Simulation summary

With PBEsol ΔSCF on r2SCAN+rVV10 geometries, we obtain for a C atom (in CH3; bonded to 3 H, and to Ti of the surface) of the adsorbed product of the step InMe3 → InMe2* + Me* on bare TiN(100) (coverage 0.86 per nm²) (remark: not checked against measurements; the product may have lower forms) a core-level C 1s binding-energy shift (relative to C bonded to 3 H and In in gaseous InMe3, after adding the adsorbate-free surface's work function) of -3.64 eV. With r2SCAN ΔSCF on r2SCAN+rVV10 geometries, we obtain for a C atom (in C11H25HfN3; bonded to H, 2 C and Hf; one of 5 alike) of reacted HfCp(NMe2)3 (turned into C11H25HfN3 (with H2 from the slab, on O)) on hydroxylated β-Ga2O3(010) (5.8 terminal OH/nm², 5.8 bridging OH/nm²) (adsorbate coverage of 0.73 per nm²) (remark: not checked against measurements; other products may be lower) a core-level C 1s binding-energy shift (relative to C bonded to H, 2 C and Hf in gaseous HfCp(NMe2)3) of 0.05 eV, an initial-state part of the C 1s shift (relative to C bonded to H, 2 C and Hf in gaseous HfCp(NMe2)3) of 0.85 eV and a final-state (screening) part of the C 1s shift (relative to C bonded to H, 2 C and Hf in gaseous HfCp(NMe2)3) of -0.80 eV.